compound & symmetry & system & theory & remark & isotropic hyperfine coupling constant of ⁶⁷Zn [MHz] & ⁶⁷Zn anisotropic hyperfine constant b (A∥ = a + 2b) [MHz] \\
\hline
wurtzite ZnO & - & (V_Zn + V_O) complex, charge +1, spin 1/2, about C1 symmetry, nucleus: Zn with 4 O at 1.93 to 1.99 Å, 1.99 Å from the atom with the most spin & DD-PBE0 on HSE06 geometries & the isotropic part lacks core polarization & -20.3 & -2.03 \\
InGaZnO4 & P2/m & Os on Ga's site, Ga and Zn ordered in rows, charge +3, spin 1, about Cs symmetry, nucleus: Zn with 4 O at 1.91 to 2.10 Å, 3.32 Å from the atom with the most spin, mean of 2 alike & PBEsol on HSE06 geometries & the isotropic part lacks core polarization & 4.71 & 0.35 \\